r²SCAN gives tetragonal Fe₃Co₅ (space group I4mm, no. 107) a spectral position of the reflectivity minimum of 500 nm and a reflectance R(λ_dip) of 51 %. r²SCAN predicts that monoclinic Sc₅ZrAs₆ (space group C2/m, no. 12) has a calculated band gap of 0.0 eV. r2SCAN shifted to the HSE06 gap + SOC gives monoclinic K₅U₂O₄F₉ (space group C2/c, no. 15) a direct absorption edge (α = 1 μm⁻¹) of 5.45 eV, a calculated onset–gap separation (E_onset − E_gap) of 0.68 eV, a direct absorption edge (α = 10 μm⁻¹) of 5.98 eV, a direct contribution to the absorption coefficient at 589 nm of 0.00 per μm and a photovoltaic efficiency limit of a 0.5 μm film from direct optical transitions of 0.0 %. r²SCAN gives tetragonal ZrV (space group P4/nmm, no. 129) an ε′(633 nm) of 2.9 and an Im(ε) at 633 nm of 25. r²SCAN predicts that rhombohedral Rb₃CoAg₂H₉ (space group R3̄m, no. 166) has a site-resolved magnetic moment (Co) of 0.21 μB and a site-resolved magnetic moment (Ag) of 0.12 μB. HSE predicts that monoclinic K₂NaZn₂H₅C₄O₁₄ (space group P2₁/c, no. 14) has a calculated direct band gap of 6.40 eV and a calculated E_gap with SO coupling of 6.40 eV. r2SCAN+U predicts that triclinic Sr₆Co₃ScO₁₂ (space group P1, no. 1) has a mean Bader charge on strontium atoms of 1.58 e, a mean Bader charge on cobalt atoms of 1.47 e, a mean Bader charge on scandium atoms of 2.00 e and a mean Bader charge on oxygen atoms of -1.32 e. r²SCAN gives monoclinic CoInTaS₃ (space group P2₁/m, no. 11) a site-resolved magnetic moment (Co) of 1.41 μB and a site-resolved magnetic moment (Ta) of -0.15 μB. r²SCAN gives cubic Zr₆CuAu (space group Pm3̄, no. 200) a lightness in the CIE L*a*b* color space of 85, an a* of -1, a b* coordinate in CIELAB colour space of 5 and a CIELAB chroma C* of 5. r²SCAN gives LiCrO3F (space group C2/m) an E_f of -2.1 eV per atom. r2SCAN+rVV10 shifted to the HSE06 gap gives monoclinic Mg(SCN)₂·4H₂O (space group P2₁/c, no. 14) a direct absorption edge (α = 1 μm⁻¹) of 5.81 eV, a calculated onset–gap separation (E_onset − E_gap) of 0.42 eV, a direct absorption edge (α = 10 μm⁻¹) of 6.07 eV, a direct contribution to the absorption coefficient at 589 nm of 0.00 per μm and a photovoltaic efficiency limit of a 0.5 μm film from direct optical transitions of 0.0 %. r²SCAN predicts that monoclinic Ti₃Ni₂Pt (space group P2/m, no. 10) has a bulk modulus K of 177 GPa.